Simulation summary

We ran B2GP-PLYP-D3(BJ)//ωB97X-D3(BJ) on gaseous W(CO)2(NO) (name: dicarbonyl(nitrosyl)tungsten) (remark: not checked against measurements; a ground state's spin is unsure; spin-contaminated) and found that its negative-ion vertical detachment energy is 2.41 eV.